Calculations on an O atom (bonded to 1 In and 3 Zn at 1.94 to 2.21 Å) in a-In–Ga–Zn–O with cation ratio In:Ga:Zn = 1:1:2 (quenched sample no. 4, free of defects) with HSE06 on r2SCAN geometries (remark: such values missed their lab check; a learned potential made the glass) yield a ¹⁷O NMR quadrupolar coupling parameter C_Q of 1.55 MHz.